Simulation summary

formula; space group; case; experiment; theory; remark; work function Φ [eV]
AuCu3-type In₃Y; -; (111) surface plane, 8.1 Å film; -; PBE; -; 3.88
Ta4N5; I4/m; (001) surface, 6.4 Å film; -; PBEsol; -; 2.87
InLuNi₂Y; #38; (010) surface plane, 7.7 Å film; -; PBE; -; 3.05
MgAg2La; -; (110) film, about 10 Å thick (on the ordered crystal's own axes), with Pb for the outermost La; -; PBEsol; -; 3.78
anti-CdI2-type silver(I) oxide; -; (10-11) surface plane, 12.1 Å film; -; PBE; -; 5.25
ordered Zr₀.₅Ti₀.₅Sn; #31; (100) surface plane, 4.2 Å film; -; r2SCAN; -; 4.42
Fe₄Mn₃; #166; (0001) surface plane, 11.2 Å film; -; PBEsol; doubtful; 4.09
ordered Zr₀.₅Ti₀.₅Se₂; #10; sheet, 3 layers; -; r2SCAN+D3(BJ); -; 5.44
hcp Pd; P63/mmc; (10-10) surface, 4.7 Å film; Pd (Fm-3m): work function 5.12 eV (given as minus the chemical potential of the bulk metal); r2SCAN; -; 5.23
PtZnZr₄; -; (100) film, about 11 Å thick ({001} on the underlying tetragonal axes); -; PBEsol; -; 3.92
HfZrSi2; P21/m; (010) surface, 3.8 Å film; -; PBE; -; 3.93
CoAl; R-3m; (10-10) surface, 6.2 Å film; -; PBE; -; 4.28
aluminum monosulfide; -; germanium incorporated on the aluminum sublattice (GeAl) in a sheet, 1 in 18; -; PBEsol; doubtful; 4.21
CGeSi₂; #160; (11-20) surface plane, 6.8 Å film; -; PBE; -; 4.47
MgNiO2; R-3m; (11-20) surface, 6.0 Å film; -; LDA; -; 4.38
fluorite-type nickel disilicide; -; (111) surface plane, 15.6 Å film; NiSi2 (Fm-3m): work function 5.03 eV; PBE; -; 4.57